Calculated properties

Within RPBE at r²SCAN's lattice, the Si–Ti complex (SiHf–TiHf) in m-HfO2 (charge 0, C1 symmetry, local vibrational mode: the 2nd highest of 2, mainly a stretch of O-Si) (remark: its lab check passed, but had no case like this; may lie within the host's longitudinal optical band) is found to have a mode frequency (harmonic) of 827 cm-1.
Within hybrid DFT (HSE06), wurtzite AlN with Ca on 12.5% of the cation sites and Sn on 12.5% of the cation sites (stress-free, one quasi-random Al36Ca6Sn6N48 cell) (remark: this method missed its lab check) is found to have a calculated VBM–CBM gap (counting any defect levels) of 2.4 eV.
Within ωB97M-V/C-PCM//B3LYP-D4, the reaction of In(OH)2(H2O)–NHIn(OH)2(H2O) (model compound for InN) with HF and the H3O⁺ ion that cleaves the In–N linkage in water (explicit solvation by 3 extra waters, 1 molar etchant in preassociated form, bond from metal to entering group formed first) (remark: this method missed its lab check; the change with temperature is unreliable; the metal has fewer neighbors than in many solids, so may react far more easily than its film; the metal may hold too few waters; ωB97M-V's barriers on metals are below measured ones; forms with a further bridge, which can be much lower, were left out) is found to have a per-bond log10 TST rate (rate in s⁻¹) for 1 M preassociated etchant at T = 80 °C of 1.6.
Within ωB97M-V//ωB97X-D3(BJ), the gas-phase ligand exchange Ni(CH2CHCH2)Cp + Zn(C2H5)2 → Ni(C2H5)Cp + Zn(CH2CHCH2)(C2H5) (remark: not checked against measurements) is found to have an enthalpy of reaction at 298 K of 93.7 kJ/mol, a Gibbs free energy change for the reaction at 100 °C and 1 bar of 87.9 kJ/mol, a Gibbs free energy change for the reaction at 200 °C and 1 bar of 86.6 kJ/mol, a Gibbs free energy change for the reaction at 300 °C and 1 bar of 85.4 kJ/mol and a Gibbs free energy change for the reaction at 400 °C and 1 bar of 84.2 kJ/mol.
Within PBEsol on r²SCAN+rVV10 geometries, a shorted capacitor of polar (Pca21) Hf0.5Zr0.5O2 (001) between W(110) electrodes (8 cation planes thick, ordered alloy, bcc W strained to fit the film, abrupt single-domain model, polarization counted from cubic fluorite, with 1/2 N added for each outermost cation at its top interface) (remark: not checked against measurements; such voltages were far off in lab checks, mostly with the wrong sign) is found to have a built-in potential difference at zero D field (electron SBH, top minus bottom) of 0.06 V.
Within HSE06 on r²SCAN geometries, a Ga atom (bonded to 4 O; 3.62 Å from the defect) at an O vacancy (charge +2; the missing O was bonded to 3 In and 1 Ga; nearest metals In at 2.0 Å, Ga at 2.2 Å, In at 2.4 Å, In at 2.8 Å and Zn at 3.5 Å) in amorphous InGaZnO4 of low density (4.75 g/cm³) (remark: such values missed their lab check; a learned potential made the glass; the sign means little, as η is near 1) is found to have a C_Q (e²qQ/h) of ⁷¹Ga of -26.3 MHz.
Within DFT (r2SCAN), polar orthorhombic (Pca21) HfO2 with Si on 6.25% of the cation sites, with the dopants filling adjacent cation planes in turn, normal to the polar phase's b axis (stress-free, Hf30Si2O64 cell, uniform polarization reversal with the polar and spacer layers swapping roles) (remark: not checked against measurements) is found to have a barrier height for polarization switching of 6.8 meV per formula unit, an end-point energy difference of the switching path (final minus initial) at fixed dopant arrangement of 0.2 meV per formula unit and a P_s along c (ΔP/2) of 30.6 μC/cm2.
tetragonal W5Si3 (DFT-r2SCAN optimised crystal structure) was studied in r²SCAN with spin–orbit coupling, where its Fermi velocity averaged over the Fermi surface equals 3.79 ×10⁵ m/s.